First-principles data

monoclinic Ge3Mg2O8Sn3 in Pm, No. 6 was studied in WC, where its me* equals 0.40 m₀.

A (100) slab of monoclinic Ge2Si2TiV in C2, No. 5 (8.3-Å-thick slab) was studied in DFT-r2SCAN (remark: doubtful: it includes the strain energy of another functional's geometry), where its γ_surf equals 1.63 J/m2.

A (111) slab of vacancy-ordered double perovskite Cs2I6Sn (20.9-Å-thick slab) was studied in DFT-r2SCAN, where its theoretical band-gap energy equals 0.65 eV.

Within DFT-PBE, neutral antisite Zr on the Os sublattice (ZrOs) (6-fold site) in hexagonal Os2Zr in P63/mmc, No. 194 (36-atom supercell) is found to have an average displacement of first-nearest-neighbor atoms away from the defect site of 0.057 Å and a maximum host-atom displacement of 0.083 Å.

Within DFT-r2SCAN, a two-dimensional structure of Ga6S2SeTe3 is found to have a theoretical band-gap energy of 1.50 eV.

Within DFT-PBE, MgPt3N3F3 in Pm is found to have an atomic volume of 14.0 Å^3/atom.

Within DFT (LDA), a (11-20) slab of rhombohedral Hg2SSe2TeZn2 in R3m, No. 160 (10.7-Å-thick slab) is found to have an ionization potential of 5.53 eV.

A two-dimensional structure of rhombohedral BiSbSeTe2 in R3m, No. 160 (1-layer slab) was studied in PBE+D3(BJ), where its harmonic mean of the directional hole effective masses equals 0.285 m₀.